With TASK, we obtain for a regular O atom (as a self-trapping site) near the interface of amorphous HfO2 on amorphous SiO2 (0.6 Å into the amorphous HfO2 from interface 2, at a site bonded to 1 Hf + 1 Si) (remark: one site in one model; one charge is only metastable; the glass itself may hold the carrier; the same calculation in HSE06 missed its lab check) an E(+1/0) − EV, with EV of amorphous HfO2 of -0.53 eV.

With DD-RSH-CAM, we obtain for manganese replacing titanium (Mn_Ti) in tetragonal BaTiO3 (space group P4mm, tetragonal) (remark: the perfect host is probably unstable at 0 K) a r_min(Mn–O), charge state q = -2 of 2.14 Å, a Mn off-site displacement, q = -2 of 0.06 Å, a r_min(Mn–O), charge state q = -3 of 2.15 Å and a Mn off-site displacement, q = -3 of 0.06 Å.

Calculations on an O atom (bonded to 3 In and 1 Zn; 3.10 Å from the defect) at an O vacancy (charge 0; the missing O was bonded to 4 In; nearest metals In at 1.8 Å, In at 2.1 Å, In at 2.2 Å, In at 2.8 Å and In at 3.5 Å) in amorphous oxide with a metal composition of In:Ga:Zn = 4:1:1 with r²SCAN (remark: not checked against measurements; a learned potential made the glass; includes a lasting rearrangement of the glass; with the core hole its sign may differ) yield an initial-state O 1s core-level binding energy shift relative to the O average in the defect-free film of 0.16 eV and a defect-induced initial-state shift in the O 1s binding energy of the same atom of -0.17 eV.

With r²SCAN, we obtain for an unsupported (0001) film with a thickness of 2.08 nm, made of Al3 Pt2 (space group P-3m1, trigonal) (20 atomic layers, both faces Al-terminated and cut 0.97 Å above the next Pt layer, 300 K, current along [1-100]) (remark: not checked against measurements) a ballistic conductance per width G/W at -0.2 eV relative to the Fermi level of 13.6 G₀/nm, a ballistic conductance per width G/W at -0.1 eV relative to the Fermi level of 13.0 G₀/nm, a ballistic conductance per width G/W at +0.1 eV relative to the Fermi level of 11.7 G₀/nm and a ballistic conductance per width G/W at +0.2 eV relative to the Fermi level of 10.9 G₀/nm.

With r²SCAN, we obtain for the vacancy–zinc complex (V_In–Zn_In) in bixbyite In2O3 (space group Ia-3, cubic) (on the In site with 6 O neighbours at a mean 2.18 Å and the In site with 6 O neighbours at a mean 2.19 Å, net spin 4 μB at charge +2 and 3 μB at charge +1) (remark: the same atoms are lower as another defect; the spin is unsure; one charge would lose its carrier to a band; from an extrapolated curve; such barriers missed their lab check, and real ones can be far lower) a classical thermal barrier for electron capture from the 1D configuration-coordinate model, starting charge state +2 of 1.36 eV and a ΔEb for e⁻ capture (Marcus), initial charge state +2 of 1.71 eV.

With r²SCAN, we obtain for the hydrogen–vacancy complex (H_i–V_O) in monoclinic HfO2 (space group P21/c, monoclinic) (on the O site with 3 Hf neighbours at a mean 2.08 Å, net spin 0 μB at charge +3 and 1 μB at charge +2) (remark: one charge is never the lowest (negative U); the pair isn't bound at some charges; such energies were too low in their lab check) a vertical photoluminescence energy for electron capture at charge +3 of 0.67 eV and a vertical optical ionization energy, electron to the conduction band, initial charge state +2 of 3.05 eV.

With GGA-PBEsol, we obtain for the step along [1-10] on the (110) surface of MoSi2 (C11b structure, unreconstructed, one layer high, from the vicinal (3 3 -2) surface with terraces 11.7 Å wide, second lowest-energy edge termination in PBEsol at midway chemical potentials, whose least coordinated atom is Si with 5 neighbours, stoichiometric, for the Si atom with 5 neighbours within 3.13 Å) a displacement Δz from the ideal bulk site along the outward normal of the vicinal surface of 0.06 Å and a mean signed deviation of bond lengths from their bulk values of -1.3 %.

With r2SCAN on r2SCAN+rVV10 geometries, we obtain for a surface C atom (bonded to 3 H, and to Si of the adsorbate; 1.1 Å below the adsorbate-free surface's top heavy atom) beside reacted SiCl2 (turned into CH3Cl2Si (with CH3 from the slab, on Si)) on SiO2(101) (α-cristobalite, OSiMe3: 2.4 nm⁻², OH: 2.4 nm⁻²) (coverage 0.61 per nm²) (remark: one of several forms of this termination; other products may be lower) a ground-state Bader charge of C of -0.78 e and a Bader charge of C with the core hole (hole charge included) of -1.41 e.

With ωB97M-V//r2SCAN+rVV10, we obtain for the reaction O-H* + WF6 → O-WF5* + HF (first ligand exchange) on hydroxylated rutile SnO2(110) at terminal and bridging OH coverages of 4.7 and 4.7 per nm² (1.29 nm² cell) (remark: not checked against measurements; sensitive to the slab's thickness) a reaction energy ΔE, separated reactants → separated products of -0.21 eV, a reaction energy from separated reactants to separated products, best site found of -0.56 eV, a reaction energy to the adsorbed product state, referenced to the separated reactants, before desorption of -0.81 eV and a desorption energy of the gaseous product of 0.61 eV.

With r2SCAN+rVV10, we obtain for a free-standing (100) film of 6 cation layers cut from polar orthorhombic (Pca21) ZrO2 (polar axis c, 1×2 cell, bare, doped with 2 In for Zr and 1 O vacancy per 51 Å² cell, dopants in the outermost cation layer) (remark: not checked against measurements; the doped film is only metastable) a solution energy per In, taking up bixbyite In2O3 and giving off monoclinic ZrO2 of 0.275 eV per In and a vacuum-level offset of the doped film minus that of the undoped film (dopant-side face relative to the opposite face) of -0.02 eV.

With PBEsol on HSE06 geometries, we obtain for the zirconium–magnesium complex (Zr_Al–Mg_Al) in sapphire (Al2O3) (charge -1, spin 1/2, about C1 symmetry, nucleus: O with 2 Al at 1.78 to 1.89 Å, 1 Mg at 1.98 Å and 1 Zr at 2.15 Å, 2.15 Å from the atom with the most spin) an a_iso(¹⁷O) of -6.09 MHz, a ¹⁷O anisotropic HFCC A_aniso (A∥ = A_iso + 2A_aniso) of -3.51 MHz, a ¹⁷O quadrupolar coupling constant CQ of 1.87 MHz and a net unpaired spin inside the atomic Voronoi polyhedron of 0.040 electrons.

With r2SCAN+rVV10, we obtain for one Kr atom in MgAl2O4 (amorphous) (at one cell's bottleneck, in a ring of 4 Al, 1 Mg and 5 O atoms, centred 1.98 Å from the nearest atom of the undisturbed glass, closest contact Kr to O 2.49 Å, at the transition state) (remark: a learned potential made the glass; bonds of the glass change; a lower path may be missing) a Bader atomic charge Q(Kr) of -0.09 e, a greatest distance moved by any atom of the glass of 2.06 Å, a deformation energy of the glass of 3.39 eV and a strain energy not recovered on removing the gas of 1.78 eV.

With PBE0-D3(BJ) on r2SCAN+rVV10 geometries, we obtain for the reaction La-O + CH3OH → La-OCH3 + H-O of one molecule with one La-O bond in La2O3 (amorphous) (at one 2.41 Å bond picked as typical, with the attacked La bonded to 6 O, and the leaving O to 4 La at angles of 95°, 98° and 110° to the bond) (remark: a learned potential made the glass; the molecule falls apart with no barrier; the attacked bond doesn't fully break; the search may have missed a lower form) a computed Eg(Γ) of the product cell of 5.67 eV.

Calculations on polar o-phase HfO2 (Pca21, No. 29) with S at an anion-site fraction of 6.25% (stress-free, Hf32O60S4 cell, single domain, axis 1 the long one and 3 along the polarization as counted from fluorite) with GGA-PBEsol (remark: not checked against measurements) yield a piezoelectric coefficient d33 of -3.9 pm/V, a piezoelectric coefficient d31 of 0.2 pm/V, a piezoelectric coefficient d32 of -3.9 pm/V, a piezoelectric coefficient d15 of -3.0 pm/V, a piezoelectric coefficient d24 of 9.9 pm/V and a d33,f of a substrate-clamped film along the c axis of -5.33 pm/V.

Calculations on the reaction O-H* + O-Hf(NMe2)3* → (O)2Hf(NMe2)2* + HNMe2 (later ligand exchange; following O-H* + Hf(NMe2)4 → O-Hf(NMe2)3* + HNMe2; the grafted Hf is bonded to one O and one OH of the surface) on amorphous Ta2O5 with 4.7 OH/nm² (1.27 nm² cell) with rev-vdW-DF2//r2SCAN+rVV10 (remark: r2SCAN+rVV10 missed its lab check on barriers; one patch of a glass that a learned potential made; the starting surface has a lower form) yield a barrier height with respect to the start of the path of 0.74 eV and an Eb,rev referenced to the adsorbed products of 1.20 eV.

Calculations on V_In close to the interface of Al2O3 and In-terminated InP(001) (1.2 Å into the InP from interface 1, the upper cation-terminated (001) face of InP against Al2O3, at a site bonded to 2 O + 2 P, Fermi level at the VBM of InP, against tetragonal In) with HSE (remark: one site in one model; a hybrid's energy for a metal is a doubtful reference; not checked against measurements) yield an E_form(q = -1) of 3.38 eV, an E_form(q = -2) of 5.11 eV and an E_form(q = -3) of 6.73 eV.